Formula; Space group; Case; Theory; Remark; Result
rhombohedral Rh3Ga4; #166; gold on the rhodium site (14-fold site), 1/12 substitution; HISS; -; density of states within about 0.4 eV of the Fermi level 0.286 states/eV per atom
Sc3Fe8Ga; R3m; -; HSE06 hybrid DFT; -; "density of states within about 0.4 eV of the Fermi level 0.457 states/eV per atom; spin polarisation near the Fermi level -41.82 %; largest spin moment on one atom 3.037 μB"
FePt2Ni; P4/mmm; -; HSE06 hybrid DFT; -; "density of states within about 0.4 eV of the Fermi level 0.315 states/eV per atom; spin polarisation near the Fermi level -45.40 %; largest spin moment on one atom 3.712 μB"
tetragonal Fe7Ga; #139; neutral gallium-site vacancy, 32 atoms/cell; DFT (PBEsol); -; "density of states within about 0.4 eV of the Fermi level 1.004 states/eV per atom; spin polarisation near the Fermi level 6.62 %; net spin moment of the cell 61.7 μB; largest spin moment on one atom 2.396 μB"
trigonal Ga6Al2N7P; #156; -; rev-vdW-DF2; -; density of states within about 0.4 eV of the Fermi level 0.051 states/eV per atom
η-carbide-type Ti3Cu3O; -; -; DFT-LDA; -; density of states within about 0.4 eV of the Fermi level 0.906 states/eV per atom
tetragonal Ba2Zn4InGe3; #115; cadmium on the indium site, 1/4 substitution; DFT (PBEsol); -; density of states within about 0.4 eV of the Fermi level 0.300 states/eV per atom
TaNb14Mo; P4/mmm; -; GAM; -; density of states within about 0.4 eV of the Fermi level 1.351 states/eV per atom
B2 PdIn; -; -; HSE12; -; density of states within about 0.4 eV of the Fermi level 0.247 states/eV per atom
trigonal HfTi4Te10; #164; -; rVV10; -; density of states within about 0.4 eV of the Fermi level 0.543 states/eV per atom
Al3C; R-3m; Ga substituting for Al (12-fold site), 1 in 21; r2SCAN meta-GGA; -; density of states within about 0.4 eV of the Fermi level 0.226 states/eV per atom
orthorhombic Mg14YSn; #38; neutral carbon interstitial, 32 atoms/cell; r2SCAN meta-GGA; -; density of states within about 0.4 eV of the Fermi level 0.391 states/eV per atom
monoclinic YRu2CP; #15; strontium on the yttrium site, 1/6 substitution; BEEF-vdW; -; density of states within about 0.4 eV of the Fermi level 0.400 states/eV per atom
tetragonal La2Pt3SnSi4; #115; -; DFT (PBEsol); -; density of states within about 0.4 eV of the Fermi level 0.294 states/eV per atom
monoclinic Au3Cd5; #15; -; HSE06 hybrid DFT; -; density of states within about 0.4 eV of the Fermi level 0.185 states/eV per atom
Sr4RhAg; C2/c; -; r²SCAN+D3(BJ)-ATM; -; density of states within about 0.4 eV of the Fermi level 0.572 states/eV per atom
rhombohedral Ba3CaAu; #166; lanthanum on the calcium site, 1/7 substitution; HSE06 hybrid DFT; -; density of states within about 0.4 eV of the Fermi level 1.093 states/eV per atom
Ba2Pd6CuP; R-3m; Zn substituting for Cu, 1 in 4; DFT (PBEsol); -; density of states within about 0.4 eV of the Fermi level 0.446 states/eV per atom
trigonal Ti3SiCN; #164; -; r2SCAN meta-GGA; -; density of states within about 0.4 eV of the Fermi level 0.327 states/eV per atom
monoclinic Pd7Au5; #12; -; r2SCAN meta-GGA; -; density of states within about 0.4 eV of the Fermi level 1.161 states/eV per atom
Ta3Pd; Pm-3n; -; HSE12; -; density of states within about 0.4 eV of the Fermi level 0.713 states/eV per atom
trigonal ZrNi3Zn2; #164; indium on the zinc site (next to 8 Ni), 6.25% In substitution; DFT (PBEsol); -; density of states within about 0.4 eV of the Fermi level 0.645 states/eV per atom
tetragonal La2Zn5Al3; #115; neutral aluminum-site vacancy (4-fold site), 40 atoms/cell; HSE06 hybrid DFT; -; density of states within about 0.4 eV of the Fermi level 0.409 states/eV per atom
tetragonal ZrNbZn6; #123; neutral zirconium-site vacancy, 32 atoms/cell; r2SCAN meta-GGA; -; density of states within about 0.4 eV of the Fermi level 0.547 states/eV per atom
Co8Fe4SiGe3; Pm-3m; -; OFR2; -; "density of states within about 0.4 eV of the Fermi level 0.851 states/eV per atom; spin polarisation near the Fermi level -57.87 %; largest spin moment on one atom 2.939 μB"
tetragonal MnPtNi2N; #123; vanadium on the manganese site, 1/8 substitution; DFT (PBEsol); doubtful: it relaxed to a cell whose proportions differ from the given one's by over 8%; "density of states within about 0.4 eV of the Fermi level 0.952 states/eV per atom; spin polarisation near the Fermi level 2.30 %; net spin moment of the cell 3.592 μB; largest spin moment on one atom 2.737 μB"
HfMoGe; Pnma; -; r²SCAN+D3(BJ); -; density of states within about 0.4 eV of the Fermi level 0.411 states/eV per atom
orthorhombic Sr2Pt3ZnGe4; #21; indium on the germanium site (site 3 of 3), 1/12 substitution; BEEF-vdW; -; density of states within about 0.4 eV of the Fermi level 0.422 states/eV per atom
rhombohedral MgY3O; #166; -; r2SCAN meta-GGA; -; density of states within about 0.4 eV of the Fermi level 0.612 states/eV per atom
Ba2CuO3; Immm; S substituting for O (next to 2 Cu), 1 in 15; HSE06 hybrid DFT; -; density of states within about 0.4 eV of the Fermi level 0.105 states/eV per atom
tetragonal Sr3CaZn2; #123; neutral calcium-site vacancy, 24 atoms/cell; DFT (PBEsol); -; density of states within about 0.4 eV of the Fermi level 0.906 states/eV per atom
cubic Nb3Bi; #223; -; DFT (PBEsol); -; density of states within about 0.4 eV of the Fermi level 0.666 states/eV per atom